With r2SCAN, we obtain for Sc₂Y₂C₂N [No. 12] a total magnetic moment per atom of 0.14 μ_B/atom. Calculations on Hg₃NaF₈ [No. 221] with r2SCAN yield a total magnetic moment per atom of 0.08 μ_B/atom. Calculations on Sc5Zr [Cm] with r2SCAN yield a total magnetic moment per atom of 0.41 μ_B/atom. With r2SCAN+U+rVV10, we obtain for Mn₂TlRbBr₈ [No. 147] a total magnetic moment per atom of 0.00 μ_B/atom. With r2SCAN, we obtain for RuNaO₄ [No. 88] a total magnetic moment per atom of 0.00 μ_B/atom. With r2SCAN+U, we obtain for olivine CoPO₄ a total magnetic moment per atom of 0.00 μ_B/atom. Calculations on Mn₂PbRbI₈ [No. 147] with r2SCAN+U+rVV10 yield a total magnetic moment per atom of 0.75 μ_B/atom. Calculations on VP₂O₇ [No. 14] with r2SCAN+U yield a total magnetic moment per atom of 0.10 μ_B/atom.